Simulation summary

With GFN1-xTB (tight binding), we obtain for a two-dimensional (2D) nanosheet of MoSe2 (in-plane ε_xx = ε_yy = +1.5%) a computed E_g of 1.1 eV.